Computed values

DFT (PBEsol) predicts that BeMnS2 (I-42d) has a calculated direct band gap of 1.715 eV.

DFT (PBEsol) gives Sc2SbPO6 (R3m, rhombohedral) a cell volume per atom of 14.4 Å3/atom.